* hexagonal LaRuZn (P-6m2, #187): DFT-r2SCAN ΔHf -0.19 eV/atom
* orthorhombic barium zincate (Cmcm, #63): DFT-HSE06 ΔHf -2.09 eV/atom
* orthorhombic Hf3TiCN3 (Immm, #71): RPA@r²SCAN ΔHf -1.62 eV/atom
* rhombohedral ScAgSSe (R3m, #160): DFT-HSE06 ΔHf -1.37 eV/atom
* Rb2Li2MgZnSe4 (C222): r²SCAN+D3(BJ)-ATM ΔHf -1.39 eV/atom
* rhombohedral LiIrS2 (R-3m, #166): DFT-r2SCAN ΔHf -0.84 eV/atom
* Ag3HF2 (P-3m1): RPA@r²SCAN ΔHf -0.60 eV/atom
* FrRbK2OBr2 (I4mm): r²SCAN+D3(BJ)-ATM ΔHf -1.75 eV/atom
* Ti2Ta3WC3 (P3m1): SOGGA ΔHf -0.59 eV/atom
* orthorhombic MgScTiCSn (Pmmm, #47): DFT-r2SCAN ΔHf -0.57 eV/atom
* monoclinic Pb2Sn2S3Te (Cm, #8): MACE-MPA-0 (machine-learned potential) ΔHf -0.43 eV/atom
* SrMg4S3O2 (Cm): DFT-PBEsol ΔHf -1.89 eV/atom